Computed values

r2SCAN gives an O atom (neighbours Ga at 1.92 Å (which has 5 O), Ga at 1.95 Å (3 O), In at 2.19 Å (5 O); 2.67 Å from the defect) at an O vacancy (charge +1; the missing O was bonded to 3 Ga; nearest metals Ga at 1.8 Å, Ga at 2.4 Å, Ga at 2.8 Å, Ga at 2.9 Å and Ga at 3.1 Å) in amorphous InGaZnO_x (In/Ga/Zn molar ratio 1/4/1) (remark: a learned potential made the glass; this form is never the stable one in HSE06) a s-orbital spin population in the atom's PAW sphere of 0.006 electrons and a p-electron spin moment of the atom within its PAW sphere of 0.052 electrons.

a mean-field microkinetic model on rev-vdW-DF2 (worse than guessing on published processes) predicts that thermal ALD of CuAl2 on Al-terminated θ-CuAl2(001) from [CuI]3, then Al(CH3)3 (doses: 10 Pa for 2 s then 100 Pa for 10 s, with 5 s purges) (remark: this model missed its lab check; growth from the precursor alone may be false; saturation is unsure, as dense layers rebuild the surface; unlimited, CVD-like growth from an endless supply of gas, off the film's composition, with solid C favoured; the co-reactant alone keeps depositing its own metal) has a net Al growth per cycle at 400 °C of 3.0 atoms/nm² and a net Cu growth per cycle at 400 °C of 0.59 atoms/nm².

PBE0-D3(BJ) gives the gas-phase reaction Si(iPr)4 → Si(iPr)3 + iPr a R(Si-C_LG) in the reactant, LG = leaving group of 1.904 Å, a total WMBO to the leaving ligand of 0.86, a relaxed bond stiffness (inverse compliance) of the bond being cleaved of 251 N/m, a q_Bader(LG), reactant (LG = leaving group) of -0.69 e and a vertical electronic dissociation energy (unrelaxed fragments) of 385 kJ mol⁻¹.

r2SCAN-D4//PBE0-D3(BJ) gives the gas-phase reaction SbMe2(tBu) → SbMe2 + tBu a reaction enthalpy for bond cleavage at 298 K of 184.2 kJ mol⁻¹.